First-principles data

InSn<sub>2</sub>Sb in I-42d; r²SCAN+rVV10; mean atomic volume 35 A^3/atom
AgMg<sub>2</sub>GaTe<sub>4</sub> in I-42m; hybrid DFT (HSE06); mean atomic volume 32 A^3/atom